PtLaSi (P-6m2); DFT (r2SCAN); C_abs/V of a small sphere in water (400–700 nm) 24 μm²/μm³; C_abs/V of a small sphere in water (700–1350 nm) 5.3 μm²/μm³
C9H4OF4 (P1); r2SCAN+rVV10 shifted to the HSE06 gap; refractive index extrapolated to infinite wavelength 1.76; ε∞ 3.10; n(589 nm) 1.82; optical birefringence (λ → ∞) 0.583; Δn at 589 nm 0.677; Abbe number 17
OsRuGd2P2O2 (P-4m2); DFT (r2SCAN); N_5d(EF) of Gd in states/(eV·Gd atom) 0.072; N_4f(EF) of Gd in states/(eV·Gd atom) 0.008; N_4d(EF) of Ru in states/(eV·Ru atom) 0.66; N_5d(EF) of Os in states/(eV·Os atom) 0.56; N_3p(EF) of P in states/(eV·P atom) 0.14; N_2p(EF) of O in states/(eV·O atom) 0.019
Ac2ZnFeO6 (C2/m); r2SCAN+U; formation energy per atom -2.73 eV per atom
TiW2Ir9 (P4/mmm); DFT (r2SCAN); real part of the dielectric function at 633 nm 18; dielectric loss factor ε″ at 633 nm wavelength 49
AlRh2Sc (Fm-3m); DFT (r2SCAN); plasma frequency 2.79 eV; root-mean-square Fermi velocity 6.24 ×10⁵ m/s; ρλ 40.6 ×10⁻¹⁶ Ω m²
C2H8CdN4O8Re2S2 (P21/c); r2SCAN+rVV10; 4d orbital population per Cd atom (occupied states) 9.9; occupied Cd 4d band center relative to the valence band maximum -7.11 eV; 5d orbital population per Re atom (occupied states) 3.9; occupied Re 5d band center relative to the valence band maximum -5.67 eV; 2p orbital population per C atom (occupied states) 1.9; occupied C 2p band center relative to the valence band maximum -5.98 eV
Y4SiTe2S (P2/m); r2SCAN+rVV10; R at λ = 450 nm 30 %; R at λ = 550 nm 31 %; R at λ = 633 nm 34 %; R at λ = 650 nm 34 %
Pt6Fe5Ta (Cmmm); DFT (r2SCAN); mean Bader atomic volume of tantalum 12.1 Å^3; mean Bader atomic volume of iron 10.4 Å^3; mean Bader atomic volume of platinum 17.9 Å^3
AlBa2Ge2 (C2/m); DFT (r2SCAN); single-crystal elastic constant C11 67.3 GPa; single-crystal elastic constant C12 23.7 GPa; single-crystal elastic constant C13 18.4 GPa; single-crystal elastic constant C22 69.2 GPa; single-crystal elastic constant C23 28.5 GPa; single-crystal elastic constant C33 71.9 GPa
Zn5Cu5Hf2 (Pmmm); DFT (r2SCAN); formation energy per atom -0.17 eV per atom
AgBF4 (silver tetrafluoroborate) (Pnma); DFT (r2SCAN); bulk modulus B0 42 GPa